First-principles data

Compound & Space group & Theory & Result & experimental value \\
\hline
K2PtCl6-type Cl6Rb2Ti & - & r2SCAN & D_calc 2.861 g cm⁻³; mean nearest-neighbour distance 2.615 Å; cell length a 10.01 Å; mean bond length between the Ti site and its 6 nearest neighbours 2.351 Å & density 2.92 g/cm³ (298 K), a = 9.92 Å (K2PtCl6 type) \\
C2SnZnZr4 & No. 187 & r2SCAN & D_calc 6.761 g cm⁻³; mean nearest-neighbour distance 2.493 Å; cell length a 3.349 Å; c lattice constant 14.49 Å; mean bond length between the Zn site and its 6 nearest neighbours 2.999 Å & - \\
Mo3PtRh2 & No. 156 & r2SCAN & D_calc 12.75 g cm⁻³; mean nearest-neighbour distance 2.713 Å; cell length a 2.747 Å; c lattice constant 13.73 Å; mean bond length between the Mo site and its 12 nearest neighbours 2.772 Å & - \\
AuCs2CuO4 & No. 38 & HSE06 & D_calc 5.176 g cm⁻³; mean nearest-neighbour distance 2.129 Å; c lattice constant 12.38 Å; avg. 1NN shell distance (Cs site) 3.237 Å & - \\